{"formula": "amorphous In-Ga-Zn oxide (In:Ga:Zn = 2:2:1)", "case": "O atom (bonded to 2 Ga and 1 Zn; 2.65 Å from the defect) at interstitial H (charge -1; as H on metal; nearest metals Zn at 1.7 Å, Ga at 1.7 Å, Ga at 3.1 Å, Ga at 3.4 Å and Zn at 3.5 Å)", "xc": "r2SCAN meta-GGA", "remark": "such values missed their lab check; a learned potential made the glass; usually not the lowest form at this charge", "C_Q (e²qQ/h) of ¹⁷O [MHz]": 5.23, "quadrupole asymmetry parameter η": 0.63}